According to r2SCAN, PtGdGe<sub>2</sub> (Immm) has an orbital-resolved DOS at E<sub>F</sub> for Gd 5d (eV⁻¹ per Gd atom) of 0.37, an orbital-resolved DOS at E<sub>F</sub> for Gd 4f (eV⁻¹ per Gd atom) of 0.047, an orbital-resolved DOS at E<sub>F</sub> for Pt 5d (eV⁻¹ per Pt atom) of 0.14, an orbital-resolved DOS at E<sub>F</sub> for Ge 4s (eV⁻¹ per Ge atom) of 0.027 and an orbital-resolved DOS at E<sub>F</sub> for Ge 4p (eV⁻¹ per Ge atom) of 0.19.
At the r2SCAN level, Al<sub>2</sub>Th<sub>3</sub> (P4/mbm) shows a calculated band-gap energy (incl. SOC) of 0.00 eV. As measured, Al2Th3 (P4/mbm) has a band gap of 0 eV (tetragonal, a metal, no gap).
At the HSE06 level, Mn<sub>4</sub>Cu<sub>3</sub>O<sub>12</sub> (Im-3) shows a calculated bandgap of 0.23 eV.
At the r2SCAN+rVV10 level, TcPb<sub>3</sub>O<sub>6</sub> (Cmc2<sub>1</sub>) shows a mean Tc spin magnetic moment including the spin polarization it induces of 1 μ_B.
According to r2SCAN, CaCoZnP (P4/nmm) has a volume per atom of 18.2 A^3/atom.
At the r2SCAN level, Hf3Sn (P63/mmc) shows an average QTAIM charge of Hf of 0.47 e and an average QTAIM charge of Sn of -1.40 e.
At the r2SCAN level, YRh5 (P6/mmm) shows a formation energy of -0.32 eV/atom.
According to r2SCAN, In<sub>7</sub>Rh<sub>4</sub>Y<sub>3</sub> (C2/m) has a resistivity–mean free path product along the worst axis of 37.0 ×10⁻¹⁶ Ω m².